Computed values

crystal	system	method	remark	energy of the transition state relative to the gas-phase reactant [eV]
dissociation of adsorbed NH₃ into adsorbed NH₂ and H on Mo(110) at an EtCp precoverage of 2.3 nm⁻²	surface cell area 1.75 nm²	RPBE//rev-vdW-DF2	any barrier to entering the layer is left out	0.81